First-principles data

r2SCAN+rVV10 gives Zr2NiAs2 [P63/mmc] a magnetization M of 0.00 μ_B/atom.
HSE06+D3 predicts that CdIn2S4 [P-3m1] has a magnetization M of 0.00 μ_B/atom.